Calculated properties

## outward diffusion of N at the Mo(100) surface, the most weakly bound atom of an adsorbed layer of 5.0 N atoms/nm² (4 per cell), with the others left on the surface, from its most stable site 2.15 to 4.3 Å deep to that up to 2.15 Å deep
RPBE + harmonic transition-state theory on rescaled rev-vdW-DF2 geometries and vibrations results
remark: not checked against measurements
common logarithm of the first-order rate constant (s⁻¹) at 200 °C: -7.7
common logarithm of the first-order rate constant (s⁻¹) at 300 °C: -4.1
common logarithm of the first-order rate constant (s⁻¹) at 400 °C: -1.5

## outward diffusion of S at the Al-terminated γ-TiAl(110) surface, indices of the four-atom cell, 1.5 S atoms/nm², from its most stable site up to 2.15 Å deep to that on the surface
rev-vdW-DF2 + harmonic transition-state theory results
remark: not checked against measurements; metastable, as a structure with a displaced host atom lies lower; the saddle leads to a state with a displaced host atom
common logarithm of the first-order rate constant (s⁻¹) at 200 °C: 4.9
common logarithm of the first-order rate constant (s⁻¹) at 300 °C: 6.3
common logarithm of the first-order rate constant (s⁻¹) at 400 °C: 7.3

## H diffusion toward the bulk at the Al-terminated Al3Ti(110) surface, depth window 0–2.15 Å → 2.15–5 Å for the most weakly bound of 10.0 H nm⁻² (7/cell), between the most stable sites of each window, other adatoms on the surface, no tunneling
RPBE + harmonic transition-state theory on rescaled rev-vdW-DF2 geometries and vibrations results
remark: not checked against measurements
common logarithm of the first-order rate constant (s⁻¹) at 200 °C: 2.9
common logarithm of the first-order rate constant (s⁻¹) at 300 °C: 4.7
common logarithm of the first-order rate constant (s⁻¹) at 400 °C: 6.0

## methyl-terminated OSG (SiCOH) with Me/Si = 1.0 (Si22C22O33H66 cell), reaction Si-CH3 + H2S → Si-SH + CH4 of one molecule with one Si-CH3 bond, single site chosen for a low-energy transition state: bond length 1.85 Å, Si under attack with 2 O and 2 C neighbors, departing C with 3 H and 1 Si neighbors and angles to the bond of 111°, 111° and 113°
transition-state theory on r2SCAN+rVV10 results
remark: not checked against measurements; the glass is a bond-switching model; may be several orders of magnitude too high; no tunnelling or back reaction
lg k at 25 °C (rate constant k in s⁻¹, reactant molecule already beside the bond): -24.2
base-10 logarithm of the per-bond reaction rate in s⁻¹ under equilibrium with the gas phase (p = 1 bar, T = 25 °C): -26.3